First-principles data

MgHg2ZnSe4 (Ama2) by N12 (remark: doubtful: it includes the strain energy of another functional's geometry) => energy relative to the I-42m order 9.230 meV/atom
Cu2ZnGaTe4 (C2) by HSE06 hybrid DFT (remark: doubtful: it includes the strain energy of another functional's geometry) => energy relative to the I-42m order -0.770 meV/atom
NaMg2InSe4 (Ama2, #40) by DFT (PBEsol) => energy relative to the I-42m order 22.75 meV/atom
MgCu2TiTe4 (Pmm2, #25) by r2SCAN meta-GGA => energy relative to the I-42m order 30.75 meV/atom
Li2HgSiSe4 (Aem2, #39) by HSE06 hybrid DFT => energy relative to the I-42m order 4.695 meV/atom
MgCd3Te4 (Amm2, #38) by DFT (PBEsol) => energy relative to the I-42m order -0.309 meV/atom